Compound; Case; Theory; Remark; Unsigned vacuum potential jump ΔV_vac between opposite faces [eV]
t-ZrO₂ (101) slab in vacuum (P42/nmc, 2 cation layers); Miller indices referred to a 3.6 × 3.6 × 5.2 Å cell, 4 H₂O adsorbed per 45 Å² surface cell on each side; PBEsol on r²SCAN+rVV10 geometries; "not checked against measurements; sensitive to the arrangement of H"; 0.00
free-standing brookite TiO₂(100) slab with 6 cation layers; Miller indices referred to a 9.2 × 5.4 × 5.1 Å cell, 3 HF adsorbed per 28 Å² surface cell on each side; PBEsol on r²SCAN+rVV10 geometries; "not checked against measurements; some molecules are loosely bound and turn easily; sensitive to the arrangement of H"; 0.01
m-HfO₂ (1̄11) slab in vacuum (P21/c, 5 cation layers); H₂O adsorbed on both faces, 6 per 44 Å² on each; LDA on r²SCAN+rVV10 geometries; "not checked against measurements; some molecules are loosely bound and turn easily; sensitive to the arrangement of H"; 0.01
t-Hf₀.₅Zr₀.₅O₂ (001) slab in vacuum (P42/nmc, 6 cation layers); orientation referred to a 3.6 Å × 3.6 Å × 5.2 Å cell, cation planes alternately Hf and Zr, 2 surface O replaced 1:1 with NH per 26 Å² on each face; LDA on r²SCAN+rVV10 geometries; "not checked against measurements; it may have no barrier to the lower form; sensitive to the arrangement of H; only metastable"; 0.00